Computed values

crystal	symmetry	functional	result
CuGeO₃	R3̄, no. 148	Boltzmann equation in r²SCAN+U	share of the lattice thermal conductivity that is tunnelling between modes at 300 K by the Boltzmann equation in r2SCAN+U 13.49 %; mean width of the phonons, as a share of their frequency, at 300 K by the Boltzmann equation in r2SCAN+U 1.73 %
Ba3FeTa2O9	P-3m1	Boltzmann equation in r²SCAN+U	share of the lattice thermal conductivity that is tunnelling between modes at 300 K by the Boltzmann equation in r2SCAN+U 7.51 %
Fe₂O₅Sr₃	Immm, no. 71	Boltzmann equation in r²SCAN+U	share of the lattice thermal conductivity that is tunnelling between modes at 300 K by the Boltzmann equation in r2SCAN+U 8.93 %; mean width of the phonons, as a share of their frequency, in r2SCAN+U at 300 K 3.0 %
Ca2NiWO6	P21/c	Boltzmann equation in r²SCAN+U	share of the lattice thermal conductivity that is tunnelling between modes at 300 K by the Boltzmann equation in r2SCAN+U 9.39 %; mean width of the phonons, as a share of their frequency, in r2SCAN+U at 300 K 2.1 %
FeO₁₀P₂Ti₂	P2₁/c, no. 14	Boltzmann equation in r²SCAN+U	share of the lattice thermal conductivity that is tunnelling between modes at 300 K by the Boltzmann equation in r2SCAN+U 17.72 %; mean width of the phonons, as a share of their frequency, at 300 K by the Boltzmann equation in r2SCAN+U 2.20 %
O₄TaV	I4₁md, no. 109	Boltzmann equation in r²SCAN+U	share of the lattice thermal conductivity that is tunnelling between modes at 300 K by the Boltzmann equation in r2SCAN+U 4.52 %; mean width of the phonons, as a share of their frequency, at 300 K by the Boltzmann equation in r2SCAN+U 1.73 %
Cr₅O₂₄P₆Zn₂	P1̄, no. 2	Boltzmann equation in r²SCAN+U	share of the lattice thermal conductivity that is tunnelling between modes at 300 K by the Boltzmann equation in r2SCAN+U 11.00 %; mean width of the phonons, as a share of their frequency, at 300 K by the Boltzmann equation in r2SCAN+U 1.60 %
alpha-quartz-type FeO₄P	P3₁21, no. 152	Boltzmann equation in r²SCAN+U	share of the lattice thermal conductivity that is tunnelling between modes at 300 K by the Boltzmann equation in r2SCAN+U 25.43 %; mean width of the phonons, as a share of their frequency, in r2SCAN+U at 300 K 4.9 %
Li4PbMnO6	C2	Boltzmann equation in r²SCAN+U	share of the lattice thermal conductivity that is tunnelling between modes at 300 K by the Boltzmann equation in r2SCAN+U 22.31 %; mean width of the phonons, as a share of their frequency, in r2SCAN+U at 300 K 6.9 %
NiSO4	Cmcm	Boltzmann equation in r²SCAN+U	share of the lattice thermal conductivity that is tunnelling between modes at 300 K by the Boltzmann equation in r2SCAN+U 2.00 %; mean width of the phonons, as a share of their frequency, at 300 K by the Boltzmann equation in r2SCAN+U 1.20 %